ωB97M-V/SMD//B3LYP-D4 run on the aqueous cleavage of the Sn-O bond of Sn(OH)3-OSn(OH)3 (a cluster model of SnO2) by OH⁻, 1 further explicit water, etchant at 1 mol/L, hydrolysis (remark: this method missed its lab check; includes the metal's uptake of water; the metal may hold too few waters; with so few waters the separated reactants lie too high, so the etchant seems too reactive; forms with a further bridge, which can be much lower, were left out) finished: G_rel of the reactant complex (RC) at 25 °C, with the infinitely separated reactants set to zero = -138.3 kJ/mol, relative Gibbs free energy of the Sn–O cleavage TS at 25 °C (separated reactants = 0) = -91.3 kJ/mol, ΔG(separated reactants → product complex) at 25 °C = -94.5 kJ/mol
ωB97M-V/SMD//B3LYP-D4 run on aqueous cleavage of the Si-N bond of SiCl(OH)2-NHSiH3 (a cluster model of nitride with leftover Cl) by HF with H3O⁺, explicit solvation by 3 extra waters, 1 molar etchant in preassociated form, associative channel (remark: this method missed its lab check) finished: G_rel of the reactant complex (RC) at 25 °C, with the infinitely separated reactants set to zero = 23.6 kJ/mol, ΔG of TS1 for Si-F bond formation at 25 °C with respect to the separate reactants = 44.4 kJ/mol, Gibbs free energy of the intermediate (adduct) relative to the separated reactants at 25 °C = -27.8 kJ/mol, ΔG‡(TS2) with respect to the separated reactants for Si–N bond scission at 25 °C = 3.8 kJ/mol, ΔG(separated reactants → product complex) at 25 °C = -60.5 kJ/mol
ωB97M-V/SMD//B3LYP-D4 run on Si–Ge bond cleavage in Si(GeH3)(OH)2-GeH3 (a cluster model of SiGe) by HF together with H3O⁺ in aqueous solution, explicit solvation by 3 extra waters, 1 molar etchant in preassociated form, associative channel (remark: this method missed its lab check) finished: G_rel of the reactant complex (RC) at 25 °C, with the infinitely separated reactants set to zero = 17.6 kJ/mol, Gibbs energy of activation for TS1 measured from the separated reactants (Si-F formation and H transfer, 25 °C) = 65.6 kJ/mol, ΔG for forming the first intermediate, an adduct, from the separate reactants at 25 °C = 60.4 kJ/mol, ΔG‡(TS2) with respect to the separated reactants for Si–Ge bond scission at 25 °C = 69.8 kJ/mol, ΔG(IM2) relative to isolated reactants (bond cleaved, new group on central atom, T = 25 °C) = 58.6 kJ/mol, ΔG(separated reactants → product complex) at 25 °C = -98.3 kJ/mol
PBE0-D3(BJ)/SMD//B3LYP-D4 run on aqueous Y-O scission with F⁻ as the etching species (Y(OH)F(H2O)-OY(OH)2(H2O) cluster for Y2O3), 3 extra explicit H2O, [etchant] = 1 M, incoming ligand coordinates to the metal first (remark: this method missed its lab check; includes the metal's uptake of water; the metal may hold too few waters; forms with a further bridge, which can be much lower, were left out) finished: G_rel of the reactant complex (RC) at 25 °C, with the infinitely separated reactants set to zero = -26.2 kJ/mol, ΔG of TS1 for Y-F bond formation at 25 °C with respect to the separate reactants = -12.0 kJ/mol, relative free energy of the pre-cleavage intermediate carrying a new non-aqua ligand on the metal (25 °C, sum of isolated reactants set to zero) = -63.3 kJ/mol, ΔG‡(TS2) with respect to the separated reactants for Y–O bond scission at 25 °C = -28.5 kJ/mol, ΔG(separated reactants → product complex) at 25 °C = -34.1 kJ/mol
LC-ωPBE-D3(BJ)/SMD//B3LYP-D4 run on the aqueous cleavage of the Ge-O bond of Ge(OH)3-OSiH3 (a cluster model of SiGe's oxide) by H2PO4⁻, 3 further explicit waters, etchant at 1 mol/L, associative path (remark: this method missed its lab check) finished: G_rel of the reactant complex (RC) at 25 °C, with the infinitely separated reactants set to zero = 7.6 kJ/mol, ΔG of TS1 for Ge-O bond formation at 25 °C with respect to the separate reactants = 25.4 kJ/mol, Gibbs free energy of the intermediate (adduct) relative to the separated reactants at 25 °C = 12.4 kJ/mol, ΔG(TS2, Ge–O cleavage + H transfer) vs. separated reactants at 25 °C = 30.2 kJ/mol, ΔG(separated reactants → product complex) at 25 °C = 10.2 kJ/mol
r2SCAN-D4/SMD//B3LYP-D4 run on oxidation of the Ga–As bond in the GaAs cluster model Ga(OH)2(H2O)-AsH2 by Br2 in aqueous solution, multistep oxidation in 1 M etchant with 3 extra explicit solvent waters (remark: this method missed its lab check; includes the metal's uptake of water; the metal may hold too few waters) finished: G_rel of the reactant complex (RC) at 25 °C, with the infinitely separated reactants set to zero = -1.4 kJ/mol, Gibbs energy of the first intermediate relative to the separated reactants (with the bond whole and no new group other than water on the metal after the oxidant has split, 25 °C) = -135.0 kJ/mol, Gibbs energy of the second intermediate relative to the separated reactants (with the bond whole and no new group other than water on the metal after the oxidant has split, 25 °C) = -168.7 kJ/mol, Gibbs energy of the third transition state relative to the separated reactants (Ga-Br forms, Ga-As breaks and As-Br breaks, 25 °C) = -156.6 kJ/mol, ΔG(separated reactants → product complex) at 25 °C = -235.9 kJ/mol
ωB97M-V/C-PCM//B3LYP-D4 run on Si-Ge hydrolysis aided by H2NCH2CH2NH2 (aqueous, SiGe modeled as the cluster Si(GeH3)(OH)2-GeH3), associative attack at 1 molar etchant, with 3 more water molecules included explicitly (remark: this method missed its lab check) finished: G_rel of the reactant complex (RC) at 25 °C, with the infinitely separated reactants set to zero = 3.6 kJ/mol, Gibbs energy of activation for TS1 measured from the separated reactants (Si-O formation and H transfer, 25 °C) = 32.4 kJ/mol, ΔG for forming the first intermediate, an adduct, from the separate reactants at 25 °C = 14.1 kJ/mol, ΔG(IM2) relative to isolated reactants (bond cleaved, new group on central atom, T = 25 °C) = -15.8 kJ/mol, G(TS3, H transfer) − G(isolated reactants) at 25 °C = 5.7 kJ/mol, ΔG(separated reactants → product complex) at 25 °C = -88.9 kJ/mol
r2SCAN-D4/SMD//B3LYP-D4 run on aqueous-phase silicon–nitrogen bond scission by OH⁻ in silicon oxynitride modeled as the Si(OSiH3)2(OH)-NHSiH3 cluster, associative attack at 1 molar etchant, with 3 more water molecules included explicitly (remark: this method missed its lab check) finished: G_rel of the reactant complex (RC) at 25 °C, with the infinitely separated reactants set to zero = -12.0 kJ/mol, Gibbs energy of activation for TS1 measured from the separated reactants (Si-O formation and H transfer, 25 °C) = 32.2 kJ/mol, ΔG for forming the first intermediate, an adduct, from the separate reactants at 25 °C = -1.7 kJ/mol, free energy of the hydrogen-transfer transition state TS2 with respect to the isolated reactants at 25 °C = 27.8 kJ/mol, G_rel of intermediate 2 (adduct, 25 °C, reference: reactants at infinite separation) = 22.5 kJ/mol, ΔG(separated reactants → product complex) at 25 °C = -50.2 kJ/mol
LC-ωPBE-D3(BJ)/SMD//B3LYP-D4 run on Nb–N bond cleavage in NbO(OH)2-NHNbO(OH)2 (a cluster model of the oxidized niobium nitride surface) by F⁻ in aqueous solution, 3 extra explicit H2O, [etchant] = 1 M, incoming ligand coordinates to the metal first (remark: this method missed its lab check; includes the metal's uptake of water; the metal may hold too few waters; forms with a further bridge, which can be much lower, were left out) finished: G_rel of the reactant complex (RC) at 25 °C, with the infinitely separated reactants set to zero = -49.5 kJ/mol, ΔG of TS1 for Nb-F bond formation at 25 °C with respect to the separate reactants = -42.3 kJ/mol, relative free energy of the pre-cleavage intermediate carrying a new non-aqua ligand on the metal (25 °C, sum of isolated reactants set to zero) = -94.7 kJ/mol, ΔG(separated reactants → product complex) at 25 °C = -128.0 kJ/mol
PBE0-D3(BJ)/SMD//B3LYP-D4 run on Si–Si bond oxidation in SiH2(SiH3)-SiH3 (Si cluster model) by aqueous HO2⁻, multistep oxidation in 1 M etchant with 3 extra explicit solvent waters (remark: this method missed its lab check) finished: G_rel of the reactant complex (RC) at 25 °C, with the infinitely separated reactants set to zero = 29.9 kJ/mol, ΔG of TS1 for Si-O bond formation at 25 °C with respect to the separate reactants = 30.7 kJ/mol, free energy of the intermediate before bond cleavage with respect to the isolated reactants at 25 °C = 22.3 kJ/mol, relative Gibbs energy of TS2 at 25 °C (forming Si–O, breaking Si–Si and O–O, separated reactants = 0) = 42.9 kJ/mol, ΔG(separated reactants → product complex) at 25 °C = -471.3 kJ/mol
ωB97M-V/SMD//B3LYP-D4 run on aqueous cleavage of the Si-O bond of Si-OH at a corner of the cage Si4O6, whose other corners bear H (a cluster model of SiO2) by HF2⁻, associative attack at 1 molar etchant, with 3 more water molecules included explicitly (remark: this method missed its lab check) finished: G_rel of the reactant complex (RC) at 25 °C, with the infinitely separated reactants set to zero = 13.9 kJ/mol, Gibbs energy of activation for TS1 measured from the separated reactants (Si-F formation and H transfer, 25 °C) = 32.4 kJ/mol, ΔG for forming the first intermediate, an adduct, from the separate reactants at 25 °C = 5.2 kJ/mol, free energy of the second transition state (Si–O bond formation and hydrogen transfer) with respect to the isolated reactants at 25 °C = 18.6 kJ/mol, G_rel of intermediate 2 (adduct, 25 °C, reference: reactants at infinite separation) = 3.9 kJ/mol, G(TS3, Si-O breaking + H transfer) − G(separated reactants) at 25 °C = 18.5 kJ/mol
PBE0-D3(BJ)/SMD//B3LYP-D4 run on the aqueous cleavage of the Si-Ge bond of Si(GeH3)(OH)2-GeH3 (a cluster model of SiGe) by HO2⁻ (keeping its O-O bond), 3 further explicit waters, etchant at 1 mol/L, associative path (remark: this method missed its lab check) finished: G_rel of the reactant complex (RC) at 25 °C, with the infinitely separated reactants set to zero = -21.8 kJ/mol, ΔG of TS1 for Si-O bond formation at 25 °C with respect to the separate reactants = 24.0 kJ/mol, ΔG for forming the first intermediate, an adduct, from the separate reactants at 25 °C = -5.8 kJ/mol, ΔG‡(TS2) with respect to the separated reactants for Si–Ge bond scission at 25 °C = 2.9 kJ/mol, ΔG(IM2) relative to isolated reactants (bond cleaved, new group on central atom, T = 25 °C) = -17.1 kJ/mol, G(TS3, H transfer) − G(isolated reactants) at 25 °C = -4.9 kJ/mol
ωB97M-V/SMD//B3LYP-D4 run on aqueous-phase Si–O bond scission in the SiO2 model cluster SiF3-OSiH3 by H2O with the assistance of F⁻, associative attack at 1 molar etchant, with 3 more water molecules included explicitly (remark: this method missed its lab check) finished: G_rel of the reactant complex (RC) at 25 °C, with the infinitely separated reactants set to zero = 29.4 kJ/mol, ΔG for forming the first intermediate, an adduct, from the separate reactants at 25 °C = -35.5 kJ/mol, Gibbs free energy change ΔG on going from the separated reactants to the second TS (Si–O bond formation) at 25 °C = -21.0 kJ/mol, G_rel of intermediate 2 (adduct, 25 °C, reference: reactants at infinite separation) = -37.5 kJ/mol, relative free energy ΔG of the adduct INT3 at 25 °C with the separated reactants as reference = 0.0 kJ/mol, G_rel of TS4 (Si-F scission, H transfer, T = 25 °C, isolated reactants as zero) = 17.6 kJ/mol
ωB97M-V/C-PCM//B3LYP-D4 run on aqueous cleavage of the Si-O bond of Si(OH)3-OAl(OH)3⁻ (a cluster model of a silicate of Al) by water, associative route in pure H₂O, 3 explicit waters in addition to the reactants (remark: this method missed its lab check; includes the metal's uptake of water; the metal may hold too few waters; forms with a further bridge, which can be much lower, were left out) finished: G_rel of the reactant complex (RC) at 25 °C, with the infinitely separated reactants set to zero = -7.1 kJ/mol, first transition-state Gibbs energy referenced to infinitely separated reactants (silicon–oxygen bond formation and 2 hydrogen transfers, 25 °C) = 107.8 kJ/mol, Gibbs free energy of the intermediate (adduct) relative to the separated reactants at 25 °C = 53.4 kJ/mol, ΔG‡(TS2) with respect to the separated reactants for Si–O bond scission at 25 °C = 53.7 kJ/mol, ΔG(separated reactants → product complex) at 25 °C = 16.3 kJ/mol
r2SCAN-D4/SMD//B3LYP-D4 run on aqueous cleavage of the Zn-O bond of Zn(OH)(H2O)2-OIn(OH)2(H2O) (a cluster model of an oxide of In, Ga, Zn or Sn, such as IGZO or ITO) by HF with H3O⁺, 3 extra explicit H2O, [preassociated etchant] = 1 M, via initial coordination of the entering group to the metal (remark: this method missed its lab check; includes the metal's uptake of water; the metal may hold too few waters; forms with a further bridge, which can be much lower, were left out) finished: G_rel of the reactant complex (RC) at 25 °C, with the infinitely separated reactants set to zero = -92.9 kJ/mol, ΔG of TS1 for Zn-F bond formation at 25 °C with respect to the separate reactants = -75.5 kJ/mol, relative free energy of the pre-cleavage intermediate carrying a new non-aqua ligand on the metal (25 °C, sum of isolated reactants set to zero) = -103.0 kJ/mol, ΔG‡(TS2) with respect to the separated reactants for Zn–O bond scission at 25 °C = -59.5 kJ/mol, ΔG(separated reactants → product complex) at 25 °C = -72.8 kJ/mol
LC-ωPBE-D3(BJ)/SMD//B3LYP-D4 run on Si-N bond breaking by acid hydrolysis (H3O⁺ in water, Si3N4 cluster model Si(OH)3-NH2), 1 further explicit water, etchant at 1 mol/L, associative path (remark: this method missed its lab check; with so few waters the separated reactants lie too high, so the etchant seems too reactive) finished: G_rel of the reactant complex (RC) at 25 °C, with the infinitely separated reactants set to zero = -27.2 kJ/mol, ΔG of TS1 for Si-O bond formation at 25 °C with respect to the separate reactants = -19.7 kJ/mol, Gibbs free energy of the intermediate (adduct) relative to the separated reactants at 25 °C = -29.8 kJ/mol, ΔG(TS2, Si–N cleavage + H transfer) vs. separated reactants at 25 °C = 11.2 kJ/mol, ΔG(separated reactants → product complex) at 25 °C = -88.9 kJ/mol